DFT results

formula  symmetry  functional  minimum first-shell coordination distance d$_{min}$ of As [Å]  longest As bond length in the first coordination shell [Å]
AlIn$_{5}$P$_{2}$As$_{4}$  Pm, No. 6  GGA-PBE  2.487  2.682
Ga$_{6}$AsSb$_{5}$  Cm, No. 8  r²SCAN  2.489  2.543
In6Al2N7As  Cm  GGA-PBE  2.497  2.568
Ga3AlAs3Sb  Cm  GGA-PBEsol  2.433  2.497
Ga$_{3}$InAs$_{3}$Sb  Cm, No. 8  r²SCAN  2.422  2.630
AlGa$_{3}$PAs$_{3}$  Cm, No. 8  r²SCAN  2.436  2.469
Al$_{2}$Ga$_{3}$AsSb$_{4}$  Cm, No. 8  GGA-PBEsol  2.471  2.528
Cr$_{4}$KCsAs$_{4}$  C2/m, No. 12  GGA-PBE  2.426  2.491